Q: What does GGA-PBE give for Co2RhNi [#166]?
A: The mean atomic volume is 12.0 Å³ per atom.

Task: estimate the GGA-PBEsol result for Al2ScN3 [#156].
Answer: mean atomic volume 11.7 Å³ per atom